Computed values

SbTaO4 in Cmc21 was studied in PET-OMAD-S (machine-learned potential), where its wavenumber of the lowest-lying optical phonon at the Brillouin zone centre (negative if imaginary) equals 50.12 cm⁻¹.